L11 CuNi
functional: optB88-vdW
remark: doubtful
D(E) averaged from about 0.2 eV below to about 0.2 eV above EF: 0.863 states/eV per atom

hexagonal ordered W₀.₂₅Mo₀.₇₅N in P6̄m2
functional: PBE
D(E) averaged from about 0.2 eV below to about 0.2 eV above EF: 0.362 states/eV per atom